Computed values

SiO2/Si(001) (model 2), Si dangling bond (backed by three Si, a centre of the Pb family) with added H near the interface, Si side of interface 1, d = 1.1 Å by r2SCAN (remark: one site in one model; a lower structure may be missing; the same calculation in HSE06 missed its lab check) → defect passivation energy with chemical potentials set by H2 molecules (Fermi energy at Si midgap, negative if exothermic) -1.02 eV
product complex of the gas-phase ligand exchange Hf(N(CH3)2)4 + Al(CH3)3 → Hf(N(CH3)2)3(CH3) + Al(N(CH3)2)(CH3)2, S = 0 by PBE0-D3(BJ)//ωB97X-D3(BJ) (remark: not checked against measurements) → 298 K enthalpy referenced to the isolated reactants -155.7 kJ mol⁻¹
sub-surface interstitial N below Ni(111) in its ferromagnetic state, 2.1 N/nm², most stable site at a depth of 2.15–4.3 Å by rev-vdW-DF2 → N local vibrational mode (LVM) frequency, lowest of three, host frozen 558 cm^-1, N vibrational frequency (second highest of three modes, frozen lattice) 564 cm^-1, largest of the three nitrogen vibration frequencies in the rigid-lattice approximation 573 cm^-1
TMS-functionalized α-cristobalite SiO2(101) with 2.4 O-TMS and 2.4 OH per nm², Cl atom (bonded to Ga; one of 3 alike) of intact adsorbed GaCl3, θ = 0.61 nm⁻² by r2SCAN on r2SCAN+rVV10 geometries (remark: one of several forms of this termination) → atoms-in-molecules (AIM) charge on Cl in the ground state -0.57 e, Bader charge on core-ionised Cl, counting the hole's positive charge 0.13 e, Bader electron gain ΔN of the adsorbate in response to core ionization (overestimates the transferred charge) 0.12, spread of the Cl 2p3/2 initial-state shifts across like atoms (highest minus lowest) 0.23 eV